We ran DD-RSH-CAM on interstitial platinum in tetragonal BaTiO$_{3}$ (space group P4mm) (remark: the perfect host is probably unstable at 0 K; a lower state may be missing; this method missed its lab check on levels) and found that its PL FWHM (300 K, electron capture, initial charge +3) is 0.72 eV.

We ran r²SCAN+rVV10 on the reaction Mn(acnac)* + Cl* + Hacnac(g) → Mn(acnac)2* + HCl(g) (acnac = 4-iminopent-2-en-2-olate) at a top Mn atom (originally bonded to 5 Cl) on (10-14) surface of MnCl$_{2}$ (surface unit cell of 1.58 nm²) (remark: not checked against measurements) and found that its reaction energy of the ligand uptake step is 0.35 eV.

We ran r²SCAN on the C-Cl pair (interstitial C and Cl on Mo's site) in Mo (space group Im-3m) (108-site supercell, 2.76 Å apart, sharing no host neighbours, C beside 5 Mo) and found that its change in total relaxation volume on association of the two defects is 1.1 Å³, its maximum displacement d$_{max}$ of the host atoms is 0.36 angstrom, its Bader charge on C is -1.36 e, its shortest C-Mo interatomic distance is 1.94 angstrom, its Bader charge on Cl is -0.77 e and its shortest Cl-Mo interatomic distance is 2.43 angstrom.

When the surface reaction Ta(NH$_{2}$)(HI)I$_{4}$* → Ta(NH$_{2}$)I$_{4}$* + HI* on the N termination of ε-phase TaN(10-11) is calculated with rev-vdW-DF2 (remark: this method puts whole depositions too far uphill), the ΔE$_{r}$ (each adsorbed species calculated separately) is -3.62 eV.

When an ordered monolayer of the alkyne C20H38 (R-C≡CH → RCC* + ½ H2, R = octadecyl) on bare TiN(100) (3.2 molecules per nm², 2 per cell) is calculated with rev-vdW-DF2 (remark: not checked against measurements), the energy change per molecule on reaction of the gas with the uncoated surface (negative if energy is released) is -1.83 eV, the SAM formation energy per area vs the unfunctionalized surface and gas-phase precursor (favorable when negative) is -5.9 eV/nm² and the work function Φ of the uncoated substrate is 3.19 eV.

We ran HSE06-D3(BJ) on r²SCAN+rVV10 geometries on a bilayer of ZrSSe (S-Zr-Se from the bottom) on GaSe sliding from AbbA BaC to AbbA CbA stacking (sites lettered from the bottom, anions in capitals, strained to a common lattice) (remark: not checked against measurements) and found that its shift in the vacuum electrostatic potential step, Δ(V$_{above}$ − V$_{below}$) is 22.6 mV and its switchable P_2D (half the absolute change in vertical dipole per area) is 0.100 pC/m.

When a vanadium atom occupying a lanthanum lattice site in A-type La$_{2}$O$_{3}$ (overall spin moment 3 μB when the defect charge is -1, 4 μB when it is -2, metastable arrangement when it is -1) is calculated with DD-r²SCAN (remark: it has rearranged away from the named sites; a real capture probably passes through an excited state; such barriers missed their lab check, and real ones can be far lower), the classical e⁻ capture barrier (CCD curve crossing, q$_{initial}$ = -1) is 0.02 eV and the E$_{b}$ (Marcus), electron capture, q = -1 is 0.03 eV.

When an In atom (bonded to 6 O at 2.10 to 2.27 Å) in amorphous In$_{2}$O$_{3}$ (melt-quench model no. 7, without defects) is calculated with HSE06 on r²SCAN geometries (remark: such values missed their lab check, which had only other elements; a learned potential made the glass), the C_Q(¹¹⁵In) is -178 MHz.

We ran HSE on a silver atom occupying an aluminum lattice site in alpha-Al$_{2}$O$_{3}$ (space group R-3c) (charge 0, spin 1, about C3 symmetry, nucleus: O with 4 Al at 1.84 to 2.00 Å, 4.2 Å from the atom with the most spin, mean of 3 alike) and found that its l = 1 component of the spin population in the atom's PAW sphere is 0.010 electrons.

When Si(OH)$_{3}$-F + H$_{3}$O⁺(aq) (acid hydrolysis, Si–F cleavage) (6 additional explicit H₂O, etchant at 1 mol L⁻¹, associative reaction path) is calculated with PBE0-D3(BJ)/SMD//B3LYP-D4 (remark: this method missed its lab check; probably too high, as the hydronium must stay beside the bond), the ΔG‡(25 °C, largest rise from reactants or any earlier minimum) is 72.6 kJ/mol and the log10 of the per-bond transition state theory rate in s⁻¹ at 25 °C in 1 M etchant is 0.1.

When interstitial Ga in amorphous Y$_{2}$O$_{3}$ (charge state +3, averaged over cells) is calculated with r²SCAN (remark: a learned potential made the glass), the atoms-in-molecules charge of Ga at the migration TS is 1.79 e, the transition-state total magnetic moment for migration is 0.0 Bohr magnetons, the minimum Ga–neighbour separation at the saddle point of the migration path is 1.80 angstrom and the saddle-point strain energy of the amorphous network during migration is 7.31 eV.

We ran r²SCAN+rVV10 on the removal of one surface atom as AlI2(g) on initially bare Al(100), after adsorbing 12.6 I per nm² (1.27 nm² cell) (remark: not checked against measurements; a lower structure may exist; a rebuilt layer, which a real surface needn't reach; an upper bound) and found that its E$_{removal}$ (easiest site found, any ligands from the surface) is 1.67 eV.